Calculated properties

Calculations on C$_{30}$H$_{40}$Br$_{2}$O$_{2}$S$_{2}$ in P-1, #2 with r²SCAN+rVV10 yield a m$_{h}$ at 8° to [100] of 10 m0 and a hole effective mass at 10° from the b axis of 14 m0.
With DFT (r2SCAN), we obtain for Lu$_{2}$Ge$_{2}$O$_{7}$ in P-1, #2 a hole effective mass at 19° from the b axis of 8.2 m0, an effective mass of holes at 15° to the ab-plane normal of 19 m0 and a m$_{h}$ at 8° to [100] of 36 m0.
With DFT (r2SCAN), we obtain for Fr$_{2}$ZnGe in Cmcm, #63 a hole effective mass along the a axis of 0.41 m0, a hole effective mass along [001] of 0.68 m0 and a hole effective mass along b of 2.7 m0.
With DFT (r2SCAN), we obtain for Li$_{8}$PoO$_{6}$ in R-3, #148 a hole effective mass m$_{h}$* in the (001) plane of 7.5 m0 and a hole effective mass along [001] of 5.2 m0.
Calculations on Cs$_{4}$RbCl$_{5}$ in Immm, #71 with r²SCAN+rVV10 yield a hole effective mass along b of 2.5 m0, a hole effective mass along the a axis of 17 m0 and a hole effective mass along [001] of 25 m0.
Calculations on Cs$_{2}$KPaSe$_{4}$ in P2/m, #10 with r²SCAN+rVV10 yield a hole effective mass along b of 1.0 m0, a hole effective mass along [001] of 1.0 m0 and a m$_{h}$* normal to the bc plane of 2.1 m0.
Calculations on UGeO$_{4}$ in I4$_{1}$/a, #88 with r²SCAN+U yield a hole effective mass along [001] of 25 m0.
With DFT (r2SCAN), we obtain for Cu$_{2}$InBS$_{4}$ in I-4, #82 a hole effective mass m$_{h}$* in the (001) plane of 1.4 m0 and a hole effective mass along [001] of 1.6 m0.